the study of adsorption in BEEF-vdW (on RPBE's structures) predicts that Ru2Y (111) (Fd-3m) has a BEEF-vdW error estimate for E_ads(N) of 0.29 eV.